Simulation summary

We ran SevenNet-0+D3(BJ) (machine-learned potential) on Y2VAsO8 (I-4m2) (remark: without LO-TO splitting) and found that its highest zone-center phonon is 870 cm⁻¹.

When ZrCoC (P-62m) is calculated with SevenNet-0 (machine-learned potential) (remark: without LO-TO splitting), the highest zone-center phonon is 373 cm⁻¹.

We ran PET-MAD-S 1.6 (machine-learned potential) on ZrTaC (C2/m) (remark: without LO-TO splitting) and found that its highest zone-center phonon is 639 cm⁻¹.

When Au4InGa2 (R-3m) is calculated with MACE-MPA-0 (machine-learned potential) (remark: without LO-TO splitting), the highest zone-center phonon is 161 cm⁻¹.

When YSc2Pd4Zn (R-3m) is calculated with DFT-PBEsol (remark: without LO-TO splitting), the highest zone-center phonon is 223 cm⁻¹.

When Ti3Pd7 (C2/m) is calculated with DFT-PBEsol (remark: without LO-TO splitting), the highest zone-center phonon is 247 cm⁻¹.

When PtCu5Zn6 (Immm) is calculated with DFT-PBEsol (remark: without LO-TO splitting), the highest zone-center phonon is 220 cm⁻¹.

When Ni4Cu3Al (I4/mmm) is calculated with SevenNet-0 (machine-learned potential) (remark: without LO-TO splitting), the highest zone-center phonon is 318 cm⁻¹.

We ran DFT-PBEsol on AuAsTe (Cm) (remark: without LO-TO splitting) and found that its highest zone-center phonon is 174 cm⁻¹.

When Nb2WTiO8 (Cmmm) is calculated with PET-OMAD-S (machine-learned potential) (remark: without LO-TO splitting), the highest zone-center phonon is 704 cm⁻¹.

We ran MACE-MPA-0 (machine-learned potential) on CaIr2In7 (I4/mmm) (remark: without LO-TO splitting) and found that its highest zone-center phonon is 183 cm⁻¹.

We ran PET-OMat-S (machine-learned potential) on Sc5HfN6 (C2/m) (remark: without LO-TO splitting) and found that its highest zone-center phonon is 619 cm⁻¹.

When CdZn4Se3Te2 (Imm2) is calculated with DFT-PBEsol (remark: without LO-TO splitting), the highest zone-center phonon is 219 cm⁻¹.

When TaTi2O6 (P-31m) is calculated with DFT-PBEsol (remark: without LO-TO splitting), the highest zone-center phonon is 760 cm⁻¹.

We ran PET-OMat-S (machine-learned potential) on TaCrAlC (P6_3mc) (remark: without LO-TO splitting) and found that its highest zone-center phonon is 643 cm⁻¹.

When TiPt2Cu (P4/mmm) is calculated with EAM (force field) (remark: without LO-TO splitting), the highest zone-center phonon is 261 cm⁻¹.

When V2TiMoO8 (Immm) is calculated with CHGNet 0.3.0 (machine-learned potential) (remark: without LO-TO splitting), the highest zone-center phonon is 582 cm⁻¹.

We ran PET-OMat-S (machine-learned potential) on InGa4Al (C2/m) (remark: without LO-TO splitting) and found that its highest zone-center phonon is 224 cm⁻¹.

We ran SevenNet-0 (machine-learned potential) on Au8Ag3In2 (Cmmm) (remark: without LO-TO splitting) and found that its highest zone-center phonon is 149 cm⁻¹.

We ran MACE-MPA-0 (machine-learned potential) on ZnAlNO (Pca2_1) (remark: without LO-TO splitting) and found that its highest zone-center phonon is 719 cm⁻¹.

We ran PET-OMat-S (machine-learned potential) on Ti4VIr3 (I4/mmm) (remark: without LO-TO splitting) and found that its highest zone-center phonon is 331 cm⁻¹.

When HfZr2CN2 (I4/mmm) is calculated with DFT-PBEsol (remark: without LO-TO splitting), the highest zone-center phonon is 566 cm⁻¹.

We ran PET-OMat-S (machine-learned potential) on AgCu2Al (Pmmn) (remark: without LO-TO splitting) and found that its highest zone-center phonon is 283 cm⁻¹.

When BeTl2SiTe4 (I-42m) is calculated with PET-OMat-S (machine-learned potential) (remark: without LO-TO splitting), the highest zone-center phonon is 434 cm⁻¹.

We ran DFT-PBEsol on Pb3Sn2SSe4 (I4/mmm) (remark: without LO-TO splitting) and found that its highest zone-center phonon is 154 cm⁻¹.

We ran EAM (force field) on Ti2CoCu (Fm-3m) (remark: without LO-TO splitting) and found that its highest zone-center phonon is 261 cm⁻¹.

We ran EAM (force field) on TaWCo4 (P-3m1) (remark: without LO-TO splitting) and found that its highest zone-center phonon is 414 cm⁻¹.

When TiMnCoGe (F-43m) is calculated with SevenNet-0 (machine-learned potential) (remark: without LO-TO splitting), the highest zone-center phonon is 210 cm⁻¹.

We ran SevenNet-l3i5 (machine-learned potential) on BaCuBSe3 (C2/m) (remark: without LO-TO splitting) and found that its highest zone-center phonon is 701 cm⁻¹.

We ran SevenNet-l3i5+D3(BJ) (machine-learned potential) on Mg2GeSiO6 (P2_1/c) (remark: without LO-TO splitting) and found that its highest zone-center phonon is 777 cm⁻¹.

When Rb2TeBr4I2 (I4/m) is calculated with PET-MAD-S 1.6+D3(BJ) (machine-learned potential) (remark: without LO-TO splitting), the highest zone-center phonon is 189 cm⁻¹.

We ran SevenNet-l3i5 (machine-learned potential) on SrSnS2 (Pmn21) (remark: without LO-TO splitting) and found that its highest zone-center phonon is 216 cm⁻¹.